Fe3Al2Si (space group P-3m1) was studied in r2SCAN, where its heat of formation equals -0.2 eV atom⁻¹. Within r²SCAN+rVV10, ZnCd2Cu4Ni3Hf2 (space group Cmc2_1, orthorhombic) is found to have a heat of formation of -0.2 eV atom⁻¹. Within r2SCAN, TlPd2TiO5 (space group P4mm) is found to have a heat of formation of -1.3 eV atom⁻¹. Within r2SCAN, Au4Cu3Ni2 (space group I4/mmm, tetragonal) is found to have a heat of formation of 0.0 eV atom⁻¹. Within HSE06, NaTcO5As (space group C2/c, monoclinic) is found to have a heat of formation of -1.6 eV atom⁻¹. Within r²SCAN+U, ferrous oxide (space group Pm-3m, cubic) is found to have a heat of formation of -1.1 eV atom⁻¹. Experiment gives FeO (Fm-3m) a formation enthalpy of -272 kJ/mol. Within r2SCAN, Sn3InLiK4 (space group Cc, monoclinic) is found to have a heat of formation of -0.4 eV atom⁻¹. Within r²SCAN+U, hexagonal FeInO3 (space group P63/mmc) is found to have a heat of formation of -1.8 eV atom⁻¹. Within r2SCAN, Ti4ON4 (space group I4/m) is found to have a heat of formation of -2.1 eV atom⁻¹. Within r²SCAN+U+rVV10, TiGa2O4Se (space group I222, orthorhombic) is found to have a heat of formation of -2.2 eV atom⁻¹. Within r2SCAN, Tm2S3 (space group P63/mcm) is found to have a heat of formation of -2.3 eV atom⁻¹. ScLa3Ge3 (space group C2, monoclinic) was studied in r2SCAN, where its heat of formation equals -0.9 eV atom⁻¹.